1. MgBeZn2O4 (No. 121): PBEsol total (electronic + ionic) dielectric constant 8